Calculated properties

B2FeNi(010) surface [Pmc21, no. 26], 11.7 Å thick film
functional: r²SCAN
remark: doubtful
vacuum work function: 4.93 eV

fcc copper(110) surface, 11.3 Å thick film
functional: PBE
vacuum work function: 4.03 eV
experiment: work function 4.5 eV (single crystal, (110) face, angle-resolved photoemission)

4H-tin disulfide, two-dimensional structure, 1 monolayer
functional: HSE06+D3(BJ)
valence band maximum below the vacuum level: 7.36 eV
experiment: SnS2 (P-3m1): ionisation energy 6.44 eV (single crystal, 300 K, slight surface contamination, possible band bending, XPS)

In2AlGaAsSb3 [Amm2]
functional: PBEsol
unit cell dimension a: 4.388 angstrom
lattice constant b: 8.827 angstrom
lattice constant c: 12.46 angstrom

Bi2BrI5, sheet
functional: HSE06@PBE
theoretical bandgap energy: 3.32 eV

NSSe2Tl3 [Cm, no. 8]
functional: r²SCAN
effective mass of electrons: 0.46 m0

Cl3Cr2F3, point defect Co(Cr) in a sheet, dopant: Co, 25%
functional: PBE+U
remark: doubtful
E_vac − E_CBM: 6.81 eV

Mg6S7Zn [R-3m, no. 166], neutral point defect S(Mg) (site 3 of 3), periodic cell with 42 atoms
functional: LDA
total spin magnetic moment of the cell: 1.998 Bohr magnetons
largest on-site spin moment: 1.040 Bohr magnetons

α-molybdenum diboride
functional: r²SCAN+SOC
remark: doubtful: it includes the strain energy of another functional's geometry
formation energy per atom: -0.27 eV atom⁻¹
experiment: formation enthalpy -96.2 kJ/mol (hexagonal, 298 K)

zinc-blende CdTe [F-43m], neutral Cd-on-Te antisite, 32-atom cell, Cd-rich
functional: PET-OMat-S (machine-learned potential)
ΔEf: 1.75 eV

ordered Mg0.25Zn0.5Cd0.25O [Pm, no. 6]
functional: HSE06@PBE
theoretical bandgap energy: 2.44 eV

ordered HfGe0.5Si0.5O4 [I-4, no. 82], point defect Zr(Hf) (site 1 of 2), 1-in-4 replacement
functional: MACE-MPA-0 (machine-learned potential)
substitution energy E_sub: 0.53 eV

InSnSr [P63/mmc, no. 194]
functional: PBEsol
volume: 30.4 Å³ per atom

Bi2GeSb2Te7 [P3m1, no. 156], point defect Pb(Bi) (site 1 of 2), 1-in-6 replacement
functional: rev-vdW-DF2
unit cell dimension a: 4.336 angstrom
lattice constant c: 23.72 angstrom
average bond length at the dopant site (6 nearest neighbors): 3.212 angstrom
ΔV/V (per-atom volumes): -0.379 %

KO3Cl phase II [R3m], (11-20) surface, 5.7 Å film
functional: r²SCAN
valence band maximum below the vacuum level: 6.89 eV

Pb6SSe5 [C2/m], (010) surface, 6.6 Å film
functional: MACE-MPA-0 (machine-learned potential)
surface energy γ: 0.40 J/m²